Calculations on a film, in (010) orientation, of CsRb (about 13 Å thick, orientation given in the ordered crystal's axes, with barium in place of the outermost cesium) with PW91 yield a density of states within about 0.2 eV of the Fermi level of 1.482 states/eV per atom.

Calculations on TaW (space group Cmmm) with GGA-PBE yield a lattice constant a of 3.240 Å, a lattice constant b of 4.616 Å and a lattice constant c of 4.558 Å.

With GGA-PBEsol, we obtain for trigonal AlAsGaP (112̄0) (space group #156) (7.9 Å slab) an electron affinity of 3.87 eV.

Calculations on a sheet of TiS3 with LDA yield a mean in-plane Young's modulus of the sheet of 91.37 N/m.

With PET-OMat-S+D3(BJ) (machine-learned potential), we obtain for a neutral Te-site vacancy (next to 2 Mg and 2 Zn) in orthorhombic MgTe₃Zn₂ (space group #44) (30-atom simulation cell, with respect to the elemental phases) a formation energy of 3.08 eV.

Calculations on a film, in (001) orientation, of germanium dioxide (film thickness ~9 Å) with GGA-PBE yield a lattice constant a of 7.203 Å, a lattice constant b of 7.203 Å, a mean distance to the nearest neighbour of 1.751 Å and a height between the outermost atoms of 8.708 Å.

With GGA-PBE, we obtain for rhombohedral AsGaInSb (112̄0) (space group #160) (8.8 Å slab) a surface energy of 0.28 J/m².

Calculations on a nanosheet of tetragonal CdPtSb₃ (space group #107) (2 ML) with PBE+D3(BJ) yield a density of states within about 0.2 eV of the Fermi level of 0.506 states/eV per atom.

With GGA-PBE, we obtain for a neutral Cs-site vacancy in cubic cesium tin(IV) iodide (space group #225) (36-atom simulation cell, with respect to the elemental phases) a formation energy of 4.10 eV.

Calculations on Bi substituting for Sn in Si2GeSn (space group R3m) (1 in 7) with PET-OMAD-S (machine-learned potential) yield a substitution energy of 0.80 eV.

With rev-vdW-DF2, we obtain for neutral antisite Sn on the Ge sublattice (next to 4 Ge) in tetragonal Ge₃Sn (space group #115) (Ge-rich environment, 32 atoms per supercell) (remark: doubtful: it includes the strain energy of another functional's geometry) a formation energy of -0.03 eV.

With GGA-PBE, we obtain for Sn substituting for Ta in CrTaO4 (space group Cmmm) (under -3% of biaxial strain in the (001) plane ({001} on the underlying tetragonal axes), 1 in 4) a lattice constant a of 6.324 Å, a lattice constant b of 6.441 Å, a lattice constant c of 3.143 Å, a mean distance from the doped site to its 6 nearest neighbours of 2.065 Å and a change in volume per atom of 0.279 %.

With GGA-PBEsol, we obtain for monoclinic S₃Te₂Zn₅ (100) (space group #5) (13.4 Å slab) a surface energy of 0.75 J/m².

With HSE06@PBE, we obtain for the (100) surface of Zn2SeTe (space group Pmn21) (4.1 Å film) a calculated band gap of 3.62 eV. When bulk ZnSe0.5Te0.5 (alloy, F-43m) is measured, the band gap is 2.12 eV.

Calculations on tetragonal InN₄Sc₂Y (space group #119) (at a (001) biaxial strain of -0.75%) with HSE yield a calculated widest gap near the Fermi level of 1.733 eV and a calculated gap between filled and empty levels of 1.733 eV.

Calculations on substitutional Hf on the Ti site in C54-titanium disilicide (12.5% Hf-doped) with GGA-PBE yield a lattice constant a of 4.838 Å, a lattice constant b of 8.313 Å, a lattice constant c of 8.614 Å, a mean distance from the doped site to its 10 nearest neighbours of 2.750 Å and a change in volume per atom of 1.933 %.

With r²SCAN, we obtain for the (10-10) surface of Nb2AlC MAX phase (space group P63/mmc) (13.5 Å film) a density of states within about 0.2 eV of the Fermi level of 0.515 states/eV per atom.

With revPBE, we obtain for hexagonal Hf₂N₂S (112̄0) (space group #194) (7.1 Å slab) an ionization potential of 5.87 eV.

With r²SCAN, we obtain for monoclinic LaO₈Ta₂Y (space group #5) (remark: doubtful: it includes the strain energy of another functional's geometry) a formation energy of -3.55 eV per atom.

Calculations on neutral antisite Cd on the Ni sublattice in rhombohedral CdNiO₂ (space group #166) (supercell size: 28 atoms) with GGA-PBEsol yield a net spin moment of the cell of 11.97 μB and a largest spin moment on one atom of 1.492 μB.

With GGA-PBEsol, we obtain for substitutional W on the Nb site in trigonal NNbTa (space group #156) (1/9 substitution) a density of states within about 0.4 eV of the Fermi level of 0.417 states/eV per atom.

With GGA-PBE, we obtain for orthorhombic Ge₂Si₂TiZr (110) (space group #22) (8.8 Å slab) a density of states within about 0.2 eV of the Fermi level of 0.621 states/eV per atom.

With SevenNet-0 (machine-learned potential), we obtain for cubic iridium oxide (001) (space group #205) (7.3 Å slab) a surface energy of 1.04 J/m².

With HSE, we obtain for rhombohedral Al₂CTe (112̄0) (space group #160) (7.2 Å slab) a calculated smallest direct gap of 1.584 eV.